{"compound": "Sn₂Ag", "space_group": "I4/mmm, no. 139", "system": "lead at the tin position, 1 in 18", "method": "r2SCAN+SOC", "electronic density of states near the Fermi level (within about 0.4 eV) [states/eV per atom]": 0.370}
{"compound": "WNbTa₆C₈", "space_group": "Immm, no. 71", "system": "neutral tantalum monovacancy (site 1 of 3), 32-atom cell", "method": "r²SCAN", "electronic density of states near the Fermi level (within about 0.4 eV) [states/eV per atom]": 0.290}
{"compound": "ZrSc₆S₈", "space_group": "Fm3̄m, no. 225", "method": "LDA", "electronic density of states near the Fermi level (within about 0.4 eV) [states/eV per atom]": 0.535}
{"compound": "ReYbBa₂O₆", "space_group": "Fm3̄m, no. 225", "system": "nitrogen at the oxygen position, 1 in 24", "method": "r2SCAN+SOC", "remark": "doubtful: the run may have ended in a false, metastable or unconverged electronic or spin state", "electronic density of states near the Fermi level (within about 0.4 eV) [states/eV per atom]": 1.075}
{"compound": "MoV", "space_group": "Pm3̄m, no. 221", "system": "niobium at the vanadium position, 1 in 16", "method": "PBEsol", "electronic density of states near the Fermi level (within about 0.4 eV) [states/eV per atom]": 0.788}
{"compound": "Rh₂PtS₄", "space_group": "I4₁/amd, no. 141", "method": "MS-PBEl", "electronic density of states near the Fermi level (within about 0.4 eV) [states/eV per atom]": 0.511}
{"compound": "Mg₂Sr₃", "space_group": "P4/mbm, no. 127", "system": "potassium at the strontium position (14-fold site), 1 in 24", "method": "PBEsol", "electronic density of states near the Fermi level (within about 0.4 eV) [states/eV per atom]": 1.085}
{"compound": "Cu₃CoTi₄", "space_group": "I4mm, no. 107", "method": "HSE06", "electronic density of states near the Fermi level (within about 0.4 eV) [states/eV per atom]": 0.544}